| Crystal | Space group | Method | Remark | Enthalpy of mixing ΔH$_{mix}$ from the R3m end members BaIr$_2$Cu and BaCo$_2$Cu [meV/atom] |
|---|---|---|---|---|
| CuIrCoBa | No. 8 | HSE06 | doubtful | -83.46 |